Simulation summary

At the TM level, Ag3TiF7 [Cm] shows a computed direct band gap of 1.446 eV.
According to GGA-PBEsol, ScMnPd2 [No. 123] has a net spin moment of 0.96 μB per atom.
According to GGA-PBEsol, PuIn2 [No. 65] (under biaxial strain of +0.75% in the (100) plane) (remark: not the ground state) has a lattice constant a of 5.043 Å, a cell length b of 8.885 Å, a unit-cell parameter c of 3.175 Å, a crystal density of 11.06 g cm⁻³, an average distance from each atom to its closest neighbor of 3.004 Å and a d_min(Pu–first shell) of 3.175 Å.
At the SevenNet-0 (machine-learned potential) level, Ti2CoAl2 [R3m] shows an elastic tensor component C44 of 20.53 GPa, a Poisson's ratio from the Hill-averaged bulk and shear moduli of 0.453, a vL (polycrystal) of 5.832 km/s, a S-wave velocity of the polycrystalline material of 1.704 km/s and a θD from elastic constants of 232.6 K.
According to PET-OMat-S (machine-learned potential), Zr3NbCN3 [No. 38] has a cell volume per atom of 12.1 Å³ per atom.
According to HSE06, ordered Cs0.4Na0.6Br [No. 12] (lattice fixed to that of Rb2Na3Br5) has a computed direct band gap of 5.235 eV.
At the MACE-MPA-0 (machine-learned potential) level, ordered Ga0.6Al0.4As0.4Sb0.6 [No. 119] shows a cell volume per atom of 27.2 Å³ per atom.
According to HSE06, CsICl6 [No. 148] (-4.5% biaxial strain parallel to (0001), zero out-of-plane strain) has a computed direct band gap of 3.360 eV, a median of the optical transition energies of 5.891 eV, a strain energy of 7.451 meV atom⁻¹ and a mean in-plane normal stress in the tension-positive convention of -0.811 GPa.
At the GGA-PBEsol level, RbMg4Sb3 [No. 123] shows a ΔHf of -0.47 eV/atom.
According to WC, ordered Ta0.5Nb0.5WCo4 [No. 156] (-4.5% strain along [1-100], no Poisson relaxation) has a density of electronic states g(E) within roughly 0.4 eV on either side of the Fermi level of 1.406 states/eV per atom.
According to MS1, CsInCdCl6 [No. 149] (lattice fixed to that of CsGaCdCl6) has a computed direct band gap of 4.391 eV.
At the r²SCAN level, Zr3Pd3Al2Ga [No. 40] shows a cell volume per atom of 17.6 Å³ per atom.
At the GLLB-SC level, CsLiTeBr4Cl2 [C2] (at 8 GPa) shows a reciprocal of the direction-averaged inverse hole effective mass of 0.846 m0.
According to optPBE-vdW, TiSb3P [No. 6] (+2% uniaxial strain parallel to [010]) (remark: doubtful) has a strain energy of 2.566 meV atom⁻¹.
At the RPA@PBEsol level, TaFe2B4 [No. 71] (remark: doubtful: it includes the strain energy of another functional's geometry) shows a ΔHf of -0.46 eV/atom.
According to HSE06, WO3 [No. 129] (shear strain of +0.75% between the [001] and [100] directions) has a computed Eg of 1.72 eV. In experiments on WO3 (P21/c), the band gap is 2.7 eV (n-type).
At the r²SCAN level, Pb3ZrTiRuO9 [No. 38] (under biaxial strain of -1.2% in the (100) plane) shows a cell volume per atom of 13.0 Å³ per atom.
According to mBEEF, Ag2GaBiGeO6 [C2] has an E_onset (α = 10 μm⁻¹) of 3.080 eV, a power reflection coefficient at 589 nm of 16.17 %, a refractive index n (λ = 589 nm) of 2.345, an optical constant k at λ = 589 nm of 0.000, a refractive index n (λ = 193 nm) of 1.825 and an optical constant k at λ = 193 nm of 1.364.
At the SOGGA level, AgZn5 [No. 216] shows a cell volume per atom of 14.3 Å³ per atom.
According to GGA-PBEsol, Sn7S5Se2 [No. 12] has a crystal density of 5.585 g cm⁻³, an average distance from each atom to its closest neighbor of 2.884 Å, a lattice constant a of 17.89 Å, a cell length b of 4.107 Å, a unit-cell parameter c of 10.03 Å and an interaxial angle β in the conventional cell of 112.0 °.
At the CHGNet 0.3.0 (machine-learned potential) level, Sr3NiN2O [P4/mmm] (-0.75% biaxial strain in the (001) plane) shows a cell volume per atom of 18.2 Å³ per atom.
According to SevenNet-l3i5 (machine-learned potential), CrRh6Ag [No. 123] has an elastic tensor component C44 of 96.24 GPa, a Poisson's ratio from the Hill-averaged bulk and shear moduli of 0.374, a vL (polycrystal) of 5.643 km/s, a S-wave velocity of the polycrystalline material of 2.527 km/s and a θD from elastic constants of 348.1 K.
At the HSE12s level, Sc3As2Te [No. 164] shows a computed Eg of 0.00 eV.
At the MACE-MPA-0 (machine-learned potential) level, Mg2V3O8 [No. 12] (under biaxial strain of +1.5% in the (001) plane) shows a cell volume per atom of 11.2 Å³ per atom.